Simulation summary

Task: estimate the r2SCAN result for TaFe4Ni [F-43m].
Answer: NN Fe–Fe separation 2.36 Å, nearest-neighbour Ta–Fe distance 2.77 Å and nearest-neighbour Fe–Ni distance 2.78 Å

Task: estimate the r2SCAN result for Au4Pd3Sc2 [C2/m, No. 12].
Answer: ΔE_f -0.7 eV/atom